Q: What does HSE06 hybrid DFT give for La₃O₃(O₂)₂ (Cm)?
A: The theoretical electronic band gap is 1.8 eV.